r2SCAN meta-GGA predicts that Zr3CoZn (C2/m) has a real part of the relative permittivity at 633 nm of -6.6 and a dielectric loss factor ε″ at 633 nm wavelength of 24.

r2SCAN meta-GGA gives Sc2NiAg (P4/mmm) a real part of the relative permittivity at 633 nm of 0.63 and a dielectric loss factor ε″ at 633 nm wavelength of 8.2.

r2SCAN meta-GGA predicts that Pd7AuSb2 (I4/mmm) has a real part of the relative permittivity at 633 nm of -6.4 and a dielectric loss factor ε″ at 633 nm wavelength of 16.

r2SCAN meta-GGA gives Ba3BiTe2O9 (P-3m1) a real part of the relative permittivity at 633 nm of 3.6 and a dielectric loss factor ε″ at 633 nm wavelength of 2.3.

r2SCAN meta-GGA gives Ag2Zn (C2/m) a real part of the relative permittivity at 633 nm of -19 and a dielectric loss factor ε″ at 633 nm wavelength of 5.6.

r2SCAN meta-GGA gives RhPdGe2 (Pmc21) a real part of the relative permittivity at 633 nm of 9.0 and a dielectric loss factor ε″ at 633 nm wavelength of 22.

r2SCAN meta-GGA gives Sc3HfSi8 (Pmm2) a real part of the relative permittivity at 633 nm of 1.4 and a dielectric loss factor ε″ at 633 nm wavelength of 23.

r2SCAN meta-GGA gives CaAu5 (F-43m) a real part of the relative permittivity at 633 nm of -7.8 and a dielectric loss factor ε″ at 633 nm wavelength of 16.

r2SCAN meta-GGA gives Ca2InGa (P4/mmm) a real part of the relative permittivity at 633 nm of -11 and a dielectric loss factor ε″ at 633 nm wavelength of 11.

r²SCAN+rVV10 predicts that InSn4Te5 (R-3m) has a real part of the relative permittivity at 633 nm of -17 and a dielectric loss factor ε″ at 633 nm wavelength of 55.

r2SCAN meta-GGA gives ZrCu (Pnma) a real part of the relative permittivity at 633 nm of -3.0 and a dielectric loss factor ε″ at 633 nm wavelength of 19.

r2SCAN meta-GGA predicts that YMgPt2Ge2 (P-3m1) has a real part of the relative permittivity at 633 nm of -2.7 and a dielectric loss factor ε″ at 633 nm wavelength of 10.